cubic Ba2LuPO6 (space group Fm-3m) | r2SCAN0 | computed band gap: 7.51 eV
hexagonal Ta2Nb2MoP5 (space group P-6m2) | PET-OMat-S (machine-learned potential) | volume: 15.7 Å³ per atom
Nb2Mo4RuPt (space group Pmmm) | PET-OMat-S (machine-learned potential) | formation energy: -0.12 eV per atom
monoclinic MgCd2Te3 (space group Cc) | HISS+SOC | volume: 34.3 Å³ per atom
trigonal SrZnCdF6 (space group P312), under biaxial strain of -1% in the (0001) plane | MN15 | computed band gap: 8.27 eV
monoclinic MgZn3S2Te2 (space group C2), uniaxial strain ε = +1.6% along [100] | AM05 | computed smallest direct gap: 1.608 eV
orthorhombic Ta3Ru (space group Immm) | PET-MAD-S 1.6 (machine-learned potential) | energy relative to the P4/mmm structure: 5.70 meV/atom
cubic Co4FeNi3 (space group Im-3m) | MEAM (force field) | volume: 11.3 Å³ per atom
tetragonal AuInSb (space group P4/nmm) | MACE-MPA-0 (machine-learned potential) | lowest optical phonon at the zone centre (negative if imaginary): 36.42 cm⁻¹
CuAuV2O6 (space group R3) | hybrid DFT (HSE06) | volume: 11.8 Å³ per atom
V5Pt (space group Cmmm) | MVS | computed band gap: 0.00 eV
ZnCd4S2Se3 (space group R3m), -1% biaxial strain in the (0001) plane | DD-r2SCANH | computed smallest direct gap: 1.947 eV
monoclinic Ta10SiGe (space group C2/m) | DFT-PBEsol | density: 15.53 g/cm³ | mean distance to the nearest neighbour: 2.772 Å | lattice constant a: 8.885 Å | lattice constant b: 6.881 Å | lattice constant c: 7.038 Å | β of the conventional cell: 108.4 °
rhombohedral KIrS2 (space group R3m), uniaxial strain ε = +1.5% along [0001] | PBEsol+SOC | volume: 20.0 Å³ per atom
rhombohedral Ti2InN (space group R-3m) | DFT (r2SCAN) | lowest optical phonon at the zone centre (negative if imaginary): 105.2 cm⁻¹ | resistivity from phonons at 300 K (in the basal plane): 43.47 μΩ cm | resistivity from phonons at 300 K (along c): 39.58 μΩ cm | electron-phonon coupling constant λ: 0.745 | electrons' mean free path at 300 K: 5.564 nm
tetragonal Nb2RhNiCu2Al2 (space group P-4m2) | DFT-PBEsol | bulk modulus: 190 GPa
cubic Mg4SSe3 (space group Pm-3m), +1.6% strain along the [110] axis, no transverse cell relaxation | DFT (r2SCAN) | mean distance to the nearest neighbour: 2.700 Å | shortest distance from Mg to its first shell of neighbours: 2.700 Å | longest distance from Mg to its first shell of neighbours: 2.722 Å
hexagonal SrPt3Tl2 (space group P6/mmm) | TM | volume: 21.3 Å³ per atom
monoclinic YScO4 (space group Cm), under biaxial strain of +2% in the (010) plane | DFT-PBEsol | static dielectric constant: 13.8
hexagonal BaSrGa4 (space group P6/mmm) | rMS-RPBEl | density of states within about 0.2 eV of the Fermi level: 0.482 states/eV per atom
trigonal Ga2AlN2Sb (space group P3m1) | vdW-DF-cx | formation energy: -0.49 eV per atom
Ta2Nb2Pt (space group Cm) | DFT (r2SCAN) | density: 14.30 g/cm³ | mean distance to the nearest neighbour: 2.755 Å | lattice constant a: 13.33 Å | lattice constant b: 4.678 Å | lattice constant c: 2.787 Å | β of the conventional cell: 96.89 °
KLi2Ag2NBr2 (space group R-3m) | hybrid DFT (HSE06) | hole mass (harmonic mean over directions): 1.371 m_e
HfCuSi2 (space group P4/nmm), -1.2% biaxial strain in the (001) plane | hybrid DFT (HSE06) | lowest optical phonon at the zone centre (negative if imaginary): 109.7 cm⁻¹